First-principles data

compound; system; theory; remark; log10 of the rate constant of the reaction from the adsorbed state in s⁻¹ (250 °C)
amorphous SiO2 with 4.1 OH per nm², carrying the product of O-H* + Ru(C6H6)(chd) → O-Ru(C6H6)(chd·H)*; reaction Ru(C6H6)(chd·H)* + H2 → RuH(C6H6)* + chd·H2, surface cell area 1.45 nm², p = 10 Pa; transition-state theory on ωB97M-V//r2SCAN+rVV10; "not checked against measurements; a lower path may exist; one patch of a glass that a learned potential made; the precursor's own reaction is doubtful; the reference surface relaxed to a lower form; the slab has a lower form"; 1.1
a-HfO2 slab with 6.7 surface OH per nm²; reaction O-H* + MoO2Cl2 → O-MoOCl2(OH)*, surface cell area 1.19 nm², p = 10 Pa; transition-state theory on optB88-vdW//r2SCAN+rVV10; "r2SCAN+rVV10 missed its lab check on sticking probabilities; a higher saddle may lie on the way; one patch of a glass that a learned potential made; with estimated vibrations"; 10.1